Simulation summary

[PBEsol on HSE06 geometries] c-silicon, Fe_i-Zn_Si complex, charge 0, spin 2, about Cs symmetry: summed spin population Σρ(Fe) = 2.44 electrons, summed spin population Σρ(Si) = 1.44 electrons, summed spin population Σρ(Zn) = 0.12 electrons